Computed values

Calculations on the (Cᵢ + V_Al) complex in Al3 Li1 (space group Pm-3m, No. 221) (in a hole beside the vacant site) with RPBE (remark: not checked against measurements) yield a formation energy relative to that of C's most stable site (extreme Al-rich limit, where a native defect costs no energy) of 0.73 eV, a formation energy relative to that of C's most stable site (extreme Li-rich limit, where a native defect costs no energy) of 0.61 eV and a formation energy relative to that of C's most stable site (chemical potentials midway between their two extremes) of 0.67 eV.